We ran MS-B86bl on K6Cu2IBr3 in C2 and found that its theoretical band gap is 2.50 eV.
As measured, BaSe (Fm-3m) has a smallest direct gap of 3.66 eV (NaCl type, single crystal, 2 K, direct gap at X point). We ran B3PW91 on rock salt barium selenide and found that its theoretical smallest direct gap is 3.496 eV.
When Sr2TeI2 in P-3m1 (biaxial ε_∥ = -1%, (0001) plane) is calculated with r2SCAN+D3(BJ), the volume is 41.7 Å³/atom.
When Ti2Rh2AsP in P-4m2 is calculated with DFT (PBEsol) (remark: without LO-TO splitting), the top optical phonon is 327 cm-1.
We ran PET-MAD-S 1.6 (machine-learned potential) on InAlAsBi in P-4m2 and found that its volume is 30.1 Å³/atom.
When K5H4F in R-3m is calculated with hybrid DFT (HSE06), the theoretical band gap is 4.54 eV.
When A15 Mo3Ir is calculated with BEEF-vdW, the density of states within about 0.2 eV of the Fermi level is 1.193 states/eV per atom.
We ran DFT (PBEsol) on MoPd3 in R-3m and found that its theoretical band gap is 0.00 eV.
When Ag5Sn in C2 is calculated with hybrid DFT (HSE06), the volume is 18.6 Å³/atom.
We ran DFT (r2SCAN) on Ga6P5Sb in P3m1 and found that its theoretical band gap is 0.00 eV.
When BaAgAuF6 in C2 is calculated with hybrid DFT (HSE06) (remark: doubtful: this method may have relaxed the cell to another structure than the given one), the theoretical smallest direct gap is 2.732 eV.
When Be2Zn3CdSe2Te4 in C2 (uniaxially strained by +2% along [100], zero transverse strain) is calculated with DFT (PBEsol), the theoretical smallest direct gap is 1.218 eV.
When Cd3Hg2Se5 in I-4m2 (-2% uniaxial strain parallel to [100]) is calculated with hybrid DFT (HSE06), the volume is 29.0 Å³/atom.
We ran GFN1-xTB (tight binding) on InGa4P5 in I-4m2 and found that its bulk modulus is 72 GPa.
We ran MS0 on hexagonal Pd2Ge and found that its density of states within about 0.2 eV of the Fermi level is 0.233 states/eV per atom.
We ran DFT (PBEsol) on Co2Al3 in P-3m1 (remark: without LO-TO splitting) and found that its top optical phonon is 391 cm-1.
We ran r2SCAN+rVV10 on Mg3Cu2ZnSi2 in P3m1 and found that its volume is 16.0 Å³/atom.
We ran DFT (PBEsol) on InGaAl2N4 in P-42m (at p = 5 GPa) (remark: without LO-TO splitting) and found that its top optical phonon is 688 cm-1.
When PtSnSb in Pmn21 is calculated with hybrid DFT (HSE06), the density of states within about 0.2 eV of the Fermi level is 0.270 states/eV per atom.
We ran DFT (PBEsol) on Sn4Ge3PbSi2 in R3m and found that its energy of formation is 0.17 eV/atom.
When Y2O2Se in P-3m1 (-2% uniaxial strain along [11-20]) is calculated with DFT (PBEsol) (remark: without LO-TO splitting), the top optical phonon is 456 cm-1.
Measurements on unstrained CuSbS2 (Pnma) find a band gap of 1.5 eV (approximate). We ran hybrid DFT (HSE06) on chalcostibite copper antimony disulfide in Pnma (+1.5% uniaxial strain parallel to [100]) and found that its theoretical band gap is 1.60 eV.
We ran r2SCAN+D4 on Li2CuGaF6 in C2/m and found that its static permittivity is 13.7.
When C2CuN2S2 in P21/c is calculated with rVV10 (remark: without LO-TO splitting), the top optical phonon is 2082 cm-1.